Computed values

| Compound | Space group | System | Method | Remark | Result |
|---|---|---|---|---|---|
| titanium silicide (TiSi2) | Fddd, no. 70 | vacancy-mediated Ga diffusion, occupying the Si lattice site, associated with a missing Si atom, lattice constants in the order c > b > a | r2SCAN | - | Bader charge of Ga (in the lowest state) -0.29 e; magnetic moment of Ga (in the lowest state) 0.0 μB; relaxation volume (in the lowest state) 3.1 Å³; shortest Ga-Si distance (in the lowest state) 2.58 Å; shortest Ga-Ti distance (in the lowest state) 2.60 Å |
| otherwise H-terminated Si0.25Ge0.75(001)-(2×1), coherently strained to Si (−3.0% strain) | - | reaction Cl* + H* → HCl(g) (recombinative desorption) at the two atoms of one dimer (Si-Cl and Si-H), 2.36 nm² supercell | rev-vdW-DF2//r2SCAN+rVV10 | r2SCAN+rVV10 missed its lab check on barriers; no saddle was found; one random arrangement of the alloy | activation barrier 2.69 eV |
| N on O's site in amorphous In2O3 | - | charge -1, as a nitride ion, with N bonded to In at 2.07 Å, In at 2.13 Å, In at 2.17 Å, In at 2.27 Å | r2SCAN | a learned potential made the glass | highest harmonic wavenumber of the defect's atoms, with the host held 621 cm-1; Bader charge of that N -1.49 e |
| fourth transition state in the aqueous cleavage of the In-O bond of In(OH)2(H2O)-OZn(OH)(H2O)2 (a cluster model of an oxide of In, Ga, Zn or Sn, such as IGZO or ITO) by HF2⁻ | - | 3 further explicit waters, etchant at 1 mol/L, a path on which the metal first binds the new group; at this point: In-O breaks | B3LYP-D4/C-PCM | - | In-O distance (bond to the leaving group) 3.272 Å; magnitude of the imaginary frequency 101 cm-1 |